Simulation summary

La4N2Te2S (C2/m, monoclinic) was studied in r2SCAN+rVV10, where its Bader volume averaged over La sites equals 22.1 Å3, its Bader volume averaged over N sites equals 16.8 Å3, its Bader volume averaged over Te sites equals 44.0 Å3 and its Bader volume averaged over S sites equals 27.9 Å3. Within r2SCAN+rVV10, NaTlCa2I6 (R3) is found to have a Bader volume averaged over Na sites of 10.6 Å3, a Bader volume averaged over Tl sites of 33.7 Å3, a Bader volume averaged over Ca sites of 14.7 Å3 and a Bader volume averaged over I sites of 54.5 Å3. Within r2SCAN, Nb5Ni (Cmmm) is found to have a Bader volume averaged over Nb sites of 17.0 Å3 and a Bader volume averaged over Ni sites of 15.9 Å3. Cu2NiLa3 (Pnma, orthorhombic) was studied in r2SCAN, where its Bader volume averaged over La sites equals 26.1 Å3, its Bader volume averaged over Ni sites equals 19.0 Å3 and its Bader volume averaged over Cu sites equals 24.9 Å3. Pt3Ga2Ge (P21/m) was studied in r2SCAN, where its Bader volume averaged over Pt sites equals 19.7 Å3, its Bader volume averaged over Ga sites equals 11.8 Å3 and its Bader volume averaged over Ge sites equals 13.5 Å3. Ir2Rh5Fe (I4/mmm, tetragonal) was studied in r2SCAN, where its Bader volume averaged over Fe sites equals 10.1 Å3, its Bader volume averaged over Rh sites equals 14.1 Å3 and its Bader volume averaged over Ir sites equals 14.7 Å3. Mg3Pd2Sn (Cmmm) was studied in r2SCAN, where its Bader volume averaged over Mg sites equals 6.2 Å3, its Bader volume averaged over Pd sites equals 28.6 Å3 and its Bader volume averaged over Sn sites equals 30.5 Å3. Within r2SCAN, PdBaF5 (C2/c, monoclinic) is found to have a Bader volume averaged over Ba sites of 23.2 Å3, a Bader volume averaged over Pd sites of 12.4 Å3 and a Bader volume averaged over F sites of 13.5 Å3. ZrRh2Si (Cmcm, orthorhombic) was studied in r2SCAN, where its Bader volume averaged over Rh sites equals 18.4 Å3, its Bader volume averaged over Zr sites equals 13.1 Å3 and its Bader volume averaged over Si sites equals 11.5 Å3. ZnAu7Ca2 (P-4m2, tetragonal) was studied in r2SCAN, where its Bader volume averaged over Ca sites equals 13.8 Å3, its Bader volume averaged over Au sites equals 23.8 Å3 and its Bader volume averaged over Zn sites equals 13.9 Å3. Within r2SCAN+U, RhCuSr2O5 (Cmc2_1, orthorhombic) is found to have a Bader volume averaged over Sr sites of 15.5 Å3, a Bader volume averaged over Cu sites of 10.9 Å3, a Bader volume averaged over Rh sites of 11.8 Å3 and a Bader volume averaged over O sites of 12.6 Å3. Within r2SCAN, ordered Hf1.5Ti1.5In (Pmmm, orthorhombic) is found to have a Bader volume averaged over Hf sites of 20.4 Å3, a Bader volume averaged over Ti sites of 15.0 Å3 and a Bader volume averaged over In sites of 26.8 Å3.